First-principles data

PBEsol gives wurtzite GaN with Gd on 16.7% of the cation sites (stress-free, one quasi-random Ga40Gd8N48 cell, lowest unconstrained path found for polarization reversal in 48 formula units) (remark: not checked against measurements) an activation barrier for ferroelectric switching of 85.1 meV per formula unit.

r²SCAN predicts that polar orthorhombic (Pca21) HfO2 with Mg on 3.12% of the cation sites and compensating vacancies on 1.56% of the O sites ((111) film at +1% biaxial strain, one quasi-random Hf31MgO63 cell, uniform polarization reversal with the polar and spacer layers swapping roles) (remark: not checked against measurements; another path to the same state is lower) has an activation barrier for ferroelectric switching of 55.8 meV per formula unit.